Computed values

reduced-density amorphous InGaZnO₄ (ρ = 4.75 g cm⁻³), O atom (bonded to 1 In and 2 Ga; 2.83 Å from the defect) at an O vacancy (charge 0; the missing O was bonded to 3 In and 1 Ga; nearest metals In at 2.0 Å, Ga at 2.0 Å, In at 2.2 Å, In at 2.5 Å and Zn at 3.5 Å)
functional: r2SCAN
remark: such values missed their lab check; a learned potential made the glass
¹⁷O C_Q: 4.34 MHz
η (EFG): 0.24